Computed values

- Zn7Ga3 [P-1], neutral Zn vacancy (site 2 of 4), 30-atom cell: DFT-LDA (remark: doubtful) near-Fermi-level density of states (DOS, window half-width ≈ 0.4 eV) 0.262 states/eV per atom
- delta-HfN, Mn dopant on a Hf site (MnHf), dopant: Mn, 3.7%: AM05 (remark: doubtful: the run may have ended in a false, metastable or unconverged electronic or spin state) near-Fermi-level density of states (DOS, window half-width ≈ 0.4 eV) 0.355 states/eV per atom, net spin magnetic moment per cell 0.000 μ_B, maximum local spin moment 0.001 μ_B